First-principles data

Task: estimate the r²SCAN-D4//ωB97X-D3(BJ) result for the gas-phase dissociative ionization e⁻ + ScCl3 → ScCl2⁺ + Cl + 2 e⁻ (remark: not checked against measurements).
Answer: thermodynamic threshold (T = 0 K) 12.22 eV

Q: What does r²SCAN+rVV10//rev-vdW-DF2 give for the reaction AlH2(dmap)* → AlH(dmap)* + H* on Al/Ni-terminated NiAl(110) (dmap: 1-dimethylamino-2-propoxide) (remark: the same calculation in rev-vdW-DF2 missed its lab check; the top lies below the separated reactants or products)?
A: The E_a from the adsorbed reactant is -0.08 eV and the transition-state energy relative to the gas-phase reactant is -2.59 eV.

Q: What does r²SCAN-D4//ωB97X-D3(BJ) give for gaseous GeMe3(acac) (name: (acetylacetonato)trimethylgermane) (remark: not checked against measurements; the ion is at best metastable)?
A: The adiabatic electron affinity (EA_a) is 0.20 eV and the vertical detachment energy (VDE) of the anion is 0.63 eV.

Task: estimate the r²SCAN on r²SCAN+rVV10 geometries result for a Cl atom (in Cl5W; bonded to W, and to 2 Rh of the surface) of reacted WCl6 (split into Cl5W (on Rh) and Cl (on Rh)) on bare Rh(111) slab (θ = 1.01 nm⁻²) (remark: other products may be lower).
Answer: ground-state QTAIM charge of Cl -0.46 e, Bader charge on core-ionised Cl, counting the hole's positive charge -0.03 e and extra electrons in the adsorbate's Bader volumes with the core hole relative to the ground state (overestimate of charge transfer) 0.73

Task: estimate the r²SCAN-D4//ωB97X-D3(BJ) result for the gas-phase dissociative electron attachment e⁻ + ScCl2(NHMe) → ScCl2⁻ + NHMe (remark: not checked against measurements).
Answer: thermodynamic threshold (T = 0 K) 2.60 eV

Task: estimate the r²SCAN-D4//ωB97X-D3(BJ) result for the gas-phase dissociative electron attachment e⁻ + Ru(Me-amd)2(CO)2 → Ru(Me-amd)(CO)2⁻ + Me-amd (Me-amd: N,N'-dimethylacetamidinato) (remark: not checked against measurements).
Answer: thermodynamic threshold (T = 0 K) 1.28 eV

Task: estimate the RPBE on r²SCAN geometries result for Ru substituting for Cu in amorphous Cu₅₀Ta₅₀ (site average) (remark: not checked against measurements; a learned potential made the glass; only 2 sites gave a value).
Answer: substitution energy with bulk Ru and bulk Cu as reference states -0.71 eV

Q: What does DFT-HSE06 give for a defect pair of a magnesium substitutional on hafnium and a nitrogen substitutional on oxygen in hafnium dioxide [Pca2₁, orthorhombic] (most stable configuration of each charge state) (remark: the supercell may bias an open shell's anisotropy; not checked against measurements)?
A: The CTL (+3/+2) referenced to the valence band edge, cell volume changed hydrostatically by -1.5% is 1.178 eV, the CTL (+3/+2) referenced to the valence band edge, cell volume changed hydrostatically by +1.5% is 1.338 eV, the ε(+3/+2) − E_VBM at -2% biaxial (001) strain is 1.125 eV, the ε(+3/+2) − E_VBM at +2% biaxial (001) strain is 1.370 eV, the (+3/+2) charge transition level above the VBM at -1% strain under uniaxial stress along [100] is 1.211 eV and the (+3/+2) charge transition level above the VBM at +1% strain under uniaxial stress along [100] is 1.306 eV.

Q: What does HSE06 on r²SCAN+rVV10 geometries give for polar orthorhombic ZrO₂ whose cation sites are 3.12% La and 3.12% Gd, with 1.56% of the O sites vacant to compensate (cell relaxed to zero stress, single Zr₃₀LaGdO₆₃ SQS, all units switched together through Pbcm, oxygen penetrating the cation planes) (remark: not checked against measurements)?
A: The transition-state energy for polarization switching, relative to the initial polar state is 151.0 meV per formula unit.

Q: What does r²SCAN ΔSCF on HSE06 geometries give for a Si atom (bonded to 1 Si at 2.33 Å and 3 Ge at 2.37 to 2.38 Å; 5.9 Å into the Si0.75Ge0.25 from the Si0.75Ge0.25/SiO2 interface at the channel's lower face) in a stack of HfO2/SiO2 on Si0.75Ge0.25(001) strained to Si (remark: atoms' shifts narrowly missed their lab check; one small model of the interface; the alloy is an ordered stand-in; the frozen core made Si's shifts 12% too large in test molecules)?
A: The Si 2p binding energy shift relative to the average inside the Si₀.₇₅Ge₀.₂₅ layer is -0.06 eV.

Q: What does collision-limit rate theory on PBE0-D3(BJ)//ωB97X-D3(BJ) give for the gas-phase oxidative-addition pathway from Co(CO)₃ + SiH₂Cl₂ to CoH(SiHCl₂)(CO)₃ (remark: the same calculation in ωB97M-V missed its lab check on rates; no saddle was found, and the real rate may be far lower; may be far slower at low pressure; a second search found a slower path, over a saddle; the bond is only partly broken in the product)?
A: The upper bound on log10 k_HPL at 100 °C (k in cm³/molecule/s) is -9.5, the upper bound on log10 k_HPL at 200 °C (k in cm³/molecule/s) is -9.5, the upper bound on log10 k_HPL at 300 °C (k in cm³/molecule/s) is -9.5 and the upper bound on log10 k_HPL at 400 °C (k in cm³/molecule/s) is -9.8.

Q: What does RPBE on r²SCAN+rVV10 geometries give for one titanium atom on free-standing monolayer 1H-WSe₂ with a vacancy of one tungsten and all its six selenium neighbours (remark: the same calculation in r2SCAN+rVV10 missed its lab check; includes a lasting relaxation of the sheet; the empty opening is metastable)?
A: The −ΔE_ads at the most stable site, relative to the free atom is 6.75 eV and the most favorable site energy, adatom on the perfect sheet as reference is -5.57 eV.

Q: What does PBE0-D3(BJ)/SMD//B3LYP-D4 with 12 explicit outer waters give for the reaction of [Ga(H₂O)₆]³⁺ with C₆H₄N₃⁻ in water to give [Ga(C₆H₅N₃)(OH)(H₂O)₄]²⁺ and H₂O (ligand, in any protonation state: benzotriazole) (remark: the same calculation in ωB97M-V/SMD missed its lab check; the method's mean absolute error on like measurements is 2.2 log units)?
A: The log K for binding at 25 °C is 5.3.

Q: What does r²SCAN+rVV10 give for the reaction Ta-O-H* + HfCl4 → Ta-O-HfCl3* + HCl (next cycle's ligand exchange; following O-H* + TaCl5 → O-TaCl4* + HCl and then O-TaCl4* + H2O → O-TaCl3(OH)* + HCl and then O-TaCl3(OH)* + H2O → O-TaCl2(OH)2* + HCl and then O-TaCl2(OH)2* + H2O → O-TaCl(OH)3* + HCl and then O-TaCl(OH)3* + H2O → O-Ta(OH)4* + HCl; the grafted Ta is bonded to one O and one OH of the surface) on low-cristobalite SiO₂(101) with 4.9 single silanol groups per square nanometre (in-plane supercell area 1.63 nm²)?
A: The d(H–Cl) at the TS (bond formed) is 1.43 Å, the d(Hf–O) at the TS (bond formed) is 2.17 Å, the d(O–H) at the TS (bond cleaved) is 1.39 Å, the d(Hf–Cl) at the TS (bond cleaved) is 2.77 Å and the lower bound on the imaginary frequency of the transition state is 415 cm⁻¹.

Task: estimate the HSE06 on r²SCAN geometries result for a Zn atom (bonded to 4 O at 1.85 to 2.10 Å) in reduced-density amorphous InGaZnO₄ (ρ = 5.24 g cm⁻³) (defect-free quenched configuration #4) (remark: such values missed their lab check; a learned potential made the glass).
Answer: QCC C_Q for Zn-67 29.2 MHz

Q: What does scalar-relativistic CCSD(T) give for an isolated pair of neutral P and Tl atoms (lowest electronic state found, head-on collision, by centre-of-mass energy) (remark: not checked against measurements; lacks spin-orbit coupling, which matters here)?
A: The minimum internuclear distance at a collision energy of 1 eV is 1.949 Å, the minimum internuclear distance at a collision energy of 3 eV is 1.809 Å, the minimum internuclear distance at a collision energy of 10 eV is 1.595 Å, the minimum internuclear distance at a collision energy of 30 eV is 1.355 Å and the minimum internuclear distance at a collision energy of 100 eV is 1.076 Å.